r²SCAN predicts that Cd₄In₆O₁₂Te (I4̄3m) (remark: doubtful) has a harmonic mean of the directional hole effective masses of 0.626 m0.

r2SCAN+D3(BJ)-ATM predicts that AgClSSr (P4/nmm) (-1.2% uniaxial strain along [001]) has a lowest optical-branch frequency at the BZ center (negative for an imaginary mode) of 41.98 1/cm, an average high-frequency dielectric constant of 5.124 and a directionally averaged long-wavelength refractive index of 2.264.

GGA-PBEsol gives the Ta-Ru compound Ta₅Ru (Cmmm) a mean atomic volume of 16.8 A^3/atom.

HSE12s gives Fe3MgSn2 (P6/mmm) (remark: doubtful) a lowest optical-branch frequency at the BZ center (negative for an imaginary mode) of -82.35 1/cm.